Simulation summary

| formula | system | theory | remark | minimum Ti–Si bond length [Å] | d_max(Ti–Si) [Å] | substrate–adsorbate bond distance d(Ti–O) [Å] |
|---|---|---|---|---|---|---|
| clean C54 TiSi₂(001) surface | surface Ti atom (bonded to 7 Si, and to O of the adsorbate; level with the adsorbate-free surface's top heavy atom) beside intact adsorbed HCHO, adsorbed at a surface density of 0.64 × 10¹⁴ per cm² | r2SCAN+rVV10 | the thin slab distorts; the surface is metastable, as it has a lower form | 2.56 | 2.96 | 2.24 |